Simulation summary

crystal & symmetry & system & theory & result \\
\hline
SrHfN$_2$ & P4/nmm & keeping the SrTiN$_2$ lattice & DFT-r2SCAN & calculated smallest direct gap 1.704 eV \\
B2 cobalt aluminide & Pm$\bar{3}$m & - & DFT-PBEsol & atomic volume 11.2 A^3/atom \\
RbNa$_2$CuS$_2$ & I4/mmm & - & DFT-r2SCAN & lowest zone-center optical phonon frequency (negative if imaginary) 25.10 cm-1 \\
YZrB$_4$ & P6/mmm & - & OFR2 & DOS near E$_F$ (about ±0.2 eV) 0.235 states/eV per atom \\